Calculated properties

Compound, Symmetry, System, Method, Remark, Result
GePtS2Te2, #164, in the unit cell of GeSnS2Te2, vdW-DF-C09, -, DOS within ~0.2 eV of EF 0.400 states/eV per atom
Mo2NiPt, #25, -, DFT (PBEsol), -, DOS within ~0.2 eV of EF 0.802 states/eV per atom; Fermi velocity averaged over the Fermi surface 3.338 10⁵ m/s
Ta4Pd3Au, #6, -, r²SCAN+D3(BJ)-ATM, -, DOS within ~0.2 eV of EF 0.655 states/eV per atom
Co3Pd2Si5, #123, in the unit cell of Co3Ni2Si5, r²SCAN+rVV10, -, DOS within ~0.2 eV of EF 0.570 states/eV per atom
CuSiP2, I-42d, -3.6% uniaxial strain along [100], SG4, -, DOS within ~0.2 eV of EF 0.485 states/eV per atom; strain energy per atom -1.441 meV atom⁻¹; uniaxial normal stress (compression negative) 0.153 GPa
InRu2P, #63, in the unit cell of MgRu2P, DFT-LDA, -, DOS within ~0.2 eV of EF 0.707 states/eV per atom
Fe7Al, #139, +1.2% (001) biaxial strain, DFT (PBEsol), -, DOS within ~0.2 eV of EF 1.139 states/eV per atom; spin polarization near EF 6.81 %; largest on-site spin moment 2.242 μB; MAE (positive for easy axis) -0.010 meV atom⁻¹; magnetocrystalline anisotropy energy density (positive for an easy axis) -0.146 MJ/m³; orbital magnetic moment of the most magnetic element 0.051 μB
La2FeIr4Pb3, #115, -, optB86b-vdW, -, DOS within ~0.2 eV of EF 0.781 states/eV per atom; spin polarization near EF -29.97 %; largest on-site spin moment 2.791 μB
In3TiSn2N2, P3m1, -, vdW-DF3-opt2, -, DOS within ~0.2 eV of EF 0.447 states/eV per atom
Ti2TaAl3, #65, -, SOGGA11, -, DOS within ~0.2 eV of EF 0.676 states/eV per atom
Zr2RhNiCu2In2, #115, -, r2SCAN meta-GGA, -, DOS within ~0.2 eV of EF 0.602 states/eV per atom
La2Ag2AlInGa4, Pmm2, -, DFT-LDA, -, DOS within ~0.2 eV of EF 0.322 states/eV per atom
CaYCo2Ga, #44, -, DFT-LDA, -, DOS within ~0.2 eV of EF 0.859 states/eV per atom
AcFeO6Br, #149, in the unit cell of AcFeO6I, rSCAN, doubtful, DOS within ~0.2 eV of EF 0.440 states/eV per atom; spin polarization near EF -11.77 %; largest on-site spin moment 2.571 μB
TiNi6Ga, #123, -, rVV10, -, DOS within ~0.2 eV of EF 0.780 states/eV per atom
MnRuIr4, #10, -, DFT-LDA, -, DOS within ~0.2 eV of EF 0.959 states/eV per atom; spin polarization near EF 5.71 %; largest on-site spin moment 1.442 μB
Co3NiAl2, #8, -, OFR2, -, DOS within ~0.2 eV of EF 0.926 states/eV per atom; spin polarization near EF -46.71 %; largest on-site spin moment 1.386 μB
Ag2PbVO4, #187, -, DFT (PBEsol), -, DOS within ~0.2 eV of EF 0.191 states/eV per atom; spin polarization near EF 98.35 %; largest on-site spin moment 1.118 μB
ZnGeSi2N4, #82, -, r²SCAN+rVV10, -, DOS within ~0.2 eV of EF 0.083 states/eV per atom
Mn3FeNi4, P2/m, -, r2SCAN meta-GGA, -, DOS within ~0.2 eV of EF 0.475 states/eV per atom; spin polarization near EF -49.72 %; largest on-site spin moment 3.682 μB
ZrVSnSe6, #156, -, DFT-LDA, -, DOS within ~0.2 eV of EF 0.405 states/eV per atom; spin polarization near EF 62.69 %; largest on-site spin moment 1.242 μB
SrNiCuZn, #160, -, optB88-vdW, -, DOS within ~0.2 eV of EF 0.465 states/eV per atom; Fermi velocity averaged over the Fermi surface 5.165 10⁵ m/s
Sr2SnRuO6, #12, -, DFT (PBEsol), -, DOS within ~0.2 eV of EF 0.487 states/eV per atom; spin polarization near EF -99.18 %; largest on-site spin moment 1.371 μB
Sc5Fe4Pd, #123, -, DFT (PBEsol), -, DOS within ~0.2 eV of EF 0.995 states/eV per atom; spin polarization near EF -58.76 %; largest on-site spin moment 1.413 μB
MoCu3Te4, #215, -, HSE06 hybrid DFT, "doubtful: a missing or small moment may come from starting with too little spin, or none", DOS within ~0.2 eV of EF 0.621 states/eV per atom
InPd6Te, #123, -, HSE06 hybrid DFT, -, DOS within ~0.2 eV of EF 0.309 states/eV per atom; G_VRH 44.13 GPa; E_VRH 120.7 GPa; C11 198.7 GPa; C12 130.2 GPa; C13 129.8 GPa
TiCo4Pt, #216, -, r²SCAN+rVV10, doubtful, DOS within ~0.2 eV of EF 1.101 states/eV per atom; spin polarization near EF -56.70 %; G_VRH 83.76 GPa; E_VRH 222.5 GPa; C11 320.6 GPa; C12 163.3 GPa
theta-tantalum mononitride, #187, "-3.6% biaxial strain parallel to (10-10), zero out-of-plane strain", vdW-DF3-opt2, -, DOS within ~0.2 eV of EF 0.041 states/eV per atom; strain energy per atom 85.65 meV atom⁻¹; mean biaxial stress (tension positive) -38.35 GPa
Cu2NiSn3, Cmmm, -, BEEF-vdW, -, DOS within ~0.2 eV of EF 0.466 states/eV per atom
TiRh5Ni2, #139, in the unit cell of MnRh5Ni2, r2SCAN meta-GGA, -, DOS within ~0.2 eV of EF 1.229 states/eV per atom
NbIrCo, #194, -, BEEF-vdW, -, DOS within ~0.2 eV of EF 0.832 states/eV per atom; G_VRH 112.8 GPa; E_VRH 294.8 GPa; C11 426.9 GPa; C12 211.1 GPa; C13 134.2 GPa
molybdenum diarsenide, #36, -, AM05, -, DOS within ~0.2 eV of EF 0.205 states/eV per atom